Computed values

Pt3Te8 [R-3, no. 148]; DFT-PBEsol; bulk modulus: 73 GPa
ScMoC2 [P6_3/mmc, no. 194]; mBEEF (remark: doubtful: it includes the strain energy of another functional's geometry); formation energy: -0.40 eV/atom
HfTi2In [P4/mmm, no. 123], Pb_In, sublattice concentration 1/8; SevenNet-0 (machine-learned potential); substitution energy: 0.20 eV
LuNbN2 [P63/mmc], neutral Lu vacancy, 32-atom cell, from the pure elements; PET-MAD-S 1.6 (machine-learned potential); formation energy: 4.48 eV
Si7C5Ge2 [Imm2, no. 44]; DFT-r2SCAN; lattice constant a: 3.195 Å; lattice constant b: 23.67 Å; lattice constant c: 4.709 Å
LaPdAs [Cmcm, no. 63]; DFT-HSE06 (remark: doubtful: the average over energy may be far from the value at the Fermi level itself, and can even change the other way); density of states within about 0.4 eV of the Fermi level: 0.374 states/eV per atom
Y2Cu2GeSn [P3m1], neutral Cu vacancy (7-fold site), 24-atom cell; DFT-r2SCAN; density of states within about 0.4 eV of the Fermi level: 0.234 states/eV per atom
CoAg3Zn4 [P4/mmm], (110) surface, 4.0 Å film; DFT-HSE06; work function: 4.06 eV
TiS2I2, Hf substituting for Ti in a sheet, 1 in 8; HISS; calculated widest gap near the Fermi level: 2.185 eV; calculated gap between filled and empty levels: 2.185 eV
HfTaSi, slab model of the (001) surface, ~7 Å thick, indexed on the ordered crystal's axes, outermost Hf replaced by Zr; DFT-HSE06; work function: 3.05 eV
Ba3FeN3 [P6_3/m, no. 176], S_N, sublattice concentration 1/12; BLYP (remark: doubtful: it includes the strain energy of another functional's geometry); substitution energy: -0.65 eV
BaH2At [Cm], neutral Ba vacancy (site 1 of 2), 32-atom cell; DFT-r2SCAN; calculated widest gap near the Fermi level: 3.693 eV; calculated gap between filled and empty levels: 0.000 eV
FeCu3O6 [Cmmm], F substituting for O (4-fold site), 1 in 18; DFT-r2SCAN (remark: not the ground state); lattice constant a: 7.184 Å; lattice constant b: 9.606 Å; lattice constant c: 2.917 Å; mean distance from the doped site to its 2 nearest neighbours: 1.994 Å; change in volume per atom: 0.838 %
CsScCdCl6 [P312, no. 149]; DFT-r2SCAN; formation energy: -2.09 eV/atom
ordered Ta0.5Nb1.5CoSi2 [C2, no. 5]; DFT-r2SCAN; density: 8.200 g/cm³; mean distance to the nearest neighbour: 2.400 Å; lattice constant a: 6.167 Å; lattice constant b: 7.762 Å; lattice constant c: 6.168 Å; β of the conventional cell: 108.8 °
ordered Mg0.5Cd0.25Hg0.25Te [P3m1, no. 156], (11-20) face, 11.4 Å thick; DFT-PBEsol; ionization potential: 5.36 eV
WSTe [R3m, no. 160], 2D form, 1 layer thick; rVV10 (remark: doubtful); electron effective mass: 0.46 m_e
RuIrO4 [I4_1md, no. 109]; DFT-PBEsol; density of states within about 0.4 eV of the Fermi level: 0.483 states/eV per atom
TaOsSb [F-43m, no. 216], (110) face, 8.7 Å thick; HSEsol; ionization potential: 4.54 eV
CrZn4 [I4/m, no. 87], (110) face, 4.2 Å thick; DFT-r2SCAN; surface energy: 1.10 J/m2
Cs2TaI6 [Fm-3m]; DFT-r2SCAN; lattice constant a: 11.65 Å; density: 5.070 g/cm³; mean distance to the nearest neighbour: 3.091 Å; shortest distance between two atoms: 2.796 Å
MgAgZn2 [I-4m2, no. 119], (100) face, 8.2 Å thick; DFT-PBEsol; surface energy: 1.03 J/m2
BaMgGe [P2_13, no. 198], (110) face, 15.3 Å thick; DFT-PBEsol; calculated band gap: 0.22 eV
AgZn2GaO4 [I-42m, no. 121], V_Zn^{0}, 32-site supercell; DFT-HSE06; calculated widest gap near the Fermi level: 1.655 eV; calculated gap between filled and empty levels: 0.000 eV